1. ordered Ga0.125Al0.875N [Cm, #8], Mn in an interstitial position (Mn_i), an ordered alloy: HSE06 hybrid DFT (remark: a lower state may be missing; less sure for a partly filled d or f shell; the host's gap may be too narrow; this method missed its lab check) E(3+/2+) - E_VBM 0.51 eV, E_CBM - E(3+/2+) 4.72 eV, E(2+/+) - E_VBM 2.68 eV, E_CBM - E(2+/+) 2.55 eV, E(+/0) - E_VBM 4.10 eV, E_CBM - E(+/0) 1.13 eV
2. Pt(111) with 0.25 ML O in fcc hollow sites (2×2), etch step HCl(g) → Cl (on 1 Pt) + H (on 1 O) (HCl splitting its H-Cl bond, starting over Pt and O), 1.07 nm² cell: rev-vdW-DF2//r2SCAN+rVV10 (remark: not checked against measurements; its electronic state is in doubt) activation energy Ea, referenced to the adsorbed state 0.08 eV, relative energy of the transition state, with the separated reactants as zero -0.27 eV, Eb,rev 0.61 eV, overall barrier height, max(Ej − Ei) for state j after state i 0.08 eV
3. an N dangling bond (backed by two Si and one Ga) with added F near the interface of Si3N4 on the polar faces of GaN, 1.1 Å into the amorphous Si3N4 from interface 1, the Ga face, (0001), of GaN against Si3N4: HSE06 hybrid DFT (remark: one site in one model; the passivant doesn't stay bonded at the defect; the defect moves or rebonds away from this site) total spin magnetization in charge state -2 0.00 μ_B, shortest bond length of the F atom, to Ga, charge state -2 1.948 Å, intrinsic atomic orbital (IAO) partial charge of F in charge state -2 -0.51 e
4. amorphous Ga-Zn-O with Ga:Zn = 1:5, O atom (bonded to 1 Ga and 3 Zn; 3.04 Å from the defect) at an O vacancy (charge 0; the missing O was bonded to 1 Ga and 3 Zn; nearest metals Ga at 1.4 Å, Zn at 1.7 Å, Zn at 2.0 Å, Zn at 2.3 Å and Zn at 3.4 Å): LAK on r2SCAN geometries (remark: such values missed their lab check; a learned potential made the glass) ¹⁷O C_Q 2.56 MHz
5. beta-SiC, Si vacancy neighboring a N substitutional on C (V_Si–N_C), in its lowest form at each charge: r2SCAN meta-GGA (remark: the spin is unsure; not checked against measurements) relaxation volume in charge state 0 0.5 Å^3, lowest (most negative or least positive) strain derivative of the formation energy among defect orientations, (001) biaxial tension, q = 0 -25 meV/%, (dE_f/dε_∥)_max over orientations, (001) biaxial strain, tension positive, q = 0 -2 meV/%, strain derivative of the defect formation energy for uniaxial stress along [110] (tensile strain positive), charge state 0, minimum over defect orientations -35 meV/%, maximum ∂E_form/∂ε over orientations, uniaxial tension along [110] with lateral relaxation, charge state 0 31 meV/%
6. HfC [Fm-3m], Co on Hf's site: r2SCAN meta-GGA (remark: not checked against measurements) dissolution energy of Co with elemental bulk Co and Hf as reference states 5.83 eV
7. an extra V atom in amorphous Ru37Ta37N26, relaxed from the largest voids, mean over sites: r2SCAN meta-GGA (remark: a learned potential made the glass) q_Bader(V) at the energy minimum 1.31 e, Bader volume of V at its equilibrium site 9.2 Å^3, V magnetic moment at the energy minimum 0.6 μ_B, distance from V to its nearest neighbor at rest 1.97 Å
8. HCOOH* → HCOO* + H* on Ir(211) with 1.6 hfac ligands per nm² preadsorbed, 1.82 nm² cell, hfac: hexafluoroacetylacetonate: harmonic transition-state theory on rev-vdW-DF2 (remark: this method missed its lab check on clean surfaces' barriers; any barrier to entering the layer is left out) decadic logarithm of the reactive sticking coefficient at 300 °C in the absence of blocking by the layer 0.0
9. amorphous Ga-Zn-O with Ga:Zn = 1:1, Zn atom (bonded to 4 O; 3.53 Å from the defect) (the lower in coupling of 2 such) at an O vacancy holding one H (charge -1; as H on metal; the missing O was bonded to 2 Ga and 1 Zn; nearest metals Ga at 1.7 Å, Ga at 2.0 Å, Zn at 2.2 Å, Ga at 3.6 Å and Ga at 3.6 Å): LAK on r2SCAN geometries (remark: such values missed their lab check; a learned potential made the glass; metals trap two of the electrons) ⁶⁷Zn quadrupolar coupling constant C_Q 9.9 MHz
10. clean nickel (111) surface, ordered monolayer of the alkyne C14H26 (R-C≡CH → RCC* + ½ H2, R = dodecyl), 4.81 molecules per nm², 1 per cell: rev-vdW-DF2 (remark: this kind of calculation missed its lab check; such changes were mostly too negative) ΔΦ -1.51 eV
11. the gas-phase dissociation SiMe3(NHtBu) → SiMe2(NHtBu) + CH3: CCSD(T)//ωB97X-D3(BJ) (remark: not checked against measurements) bond dissociation energy (BDE) at 0 K 3.89 eV
12. monoclinic HfO2 [P21/c, #14], Rh in an interstitial position (Rh_i), charge +2, spin 1/2, about Ci symmetry: DD-PBE0 on HSE06 geometries spin population summed over all Hf atoms 0.00 electrons, spin population summed over all O atoms 0.19 electrons, spin population summed over all Rh atoms 0.81 electrons
13. H atom on the mixed Al/Ir-terminated IrAl(110) surface bearing 8.8 CH3/nm², 1.02 nm² cell: RPBE//rev-vdW-DF2 (remark: the same calculation in rev-vdW-DF2 missed its lab check on clean surfaces) E_f [reference species: H2(g)] -0.17 eV, change in adsorbate binding energy from the clean surface (positive = weakened, negative = strengthened) 0.34 eV
14. OH⁻ attack on an In(OH)F(H2O)-NHIn(OH)2(H2O) cluster representing InN with In–N bond rupture in aqueous medium, 3 further explicit waters, etchant at 1 mol/L, hydrolysis: LC-ωPBE-D3(BJ)/SMD//B3LYP-D4 (remark: this method missed its lab check; the change with temperature is unreliable; the metal has fewer neighbors than in many solids, so may react far more easily than its film; the metal may hold too few waters; ωB97M-V's barriers on metals are below measured ones; forms with a further bridge, which can be much lower, were left out) lg(k/s⁻¹) per bond from Eyring theory at 80 °C and c(etchant) = 1 mol/L 3.2
15. 2H-MoSe2 (P63/mmc) with Sb on 1% of the Se sites (3.2×10²⁰ cm⁻³), bulk layered crystal, periodic array of neutral dopants, at the undoped r2SCAN+rVV10 lattice, no spin-orbit coupling: r2SCAN on r2SCAN+rVV10 geometries (remark: not checked against measurements) band velocity at EF normalised to the undoped value after correction for band folding by the dopant array 0.91, spectral weight of the band crossing EF after unfolding 85 %, antimony admixture in the band at the Fermi energy 4.2 %, projected weight of the undoped band on the atom to be replaced, at the Fermi surface 0.3 %
16. W2C [P-31m], Mg migration by the interstitial mechanism: RPBE on r2SCAN geometries (remark: not checked against measurements) migration energy in the (001) plane 1.10 eV, migration barrier in all three dimensions 1.99 eV, highest saddle-point energy along the Mg diffusion path relative to bulk Mg 6.83 eV